gaseous i-C3F7OCH3, name: heptafluoroisopropyl methyl ether by ωB97M-V//ωB97X-D3(BJ) -> change in the cation's energy on relaxing from the neutral's geometry -0.82 eV
gaseous B(vinyl)2, name: divinylboron by ωB97M-V//ωB97X-D3(BJ) -> change in the cation's energy on relaxing from the neutral's geometry -0.19 eV, change in the anion's energy on relaxing from the neutral's geometry -0.35 eV